DFT results

With DFT-HSE06, we obtain for H at an interstitial site paired with a missing As atom in GaAs (net spin 1 μB at charge +1 and 0 μB at charge 0) (remark: one charge is never the lowest (negative U); one vibration describes it poorly; such values missed their lab check) an effective phonon energy ħΩ in charge state +1, along the +1/0 configuration coordinate of 9 meV, a Huang–Rhys factor in charge state 0, starting from the geometry of charge state +1 of 52, an effective phonon energy ħΩ in charge state 0, along the +1/0 configuration coordinate of 15 meV and a 0 K emission peak width (FWHM) for capture of a CBM electron by the +1 charge state of 0.11 eV. With HISS, we obtain for In on a lattice site paired with Ge on a lattice site in Si (net spin 1 μB at charge 0 and 0 μB at charge -1) (remark: such values missed their lab check) an effective phonon energy ħΩ in charge state 0, along the 0/-1 configuration coordinate of 23 meV, a structural relaxation energy of the q = -1 state from the atomic positions of the q = 0 state of 0.19 eV, a Huang–Rhys factor in charge state -1, starting from the geometry of charge state 0 of 6.7, an effective phonon energy ħΩ in charge state -1, along the 0/-1 configuration coordinate of 29 meV and a 0 K emission peak width (FWHM) for capture of a CBM electron by the 0 charge state of 0.17 eV.